First-principles data

HSEsol run on SbB₃O₆ in C2, No. 5 finished: computed energy gap = 5.30 eV
r2SCAN+rVV10 run on NaBi₄S₇ in P-3m1, No. 164, (0001) facet finished: surface energy per unit area = 0.15 J m⁻²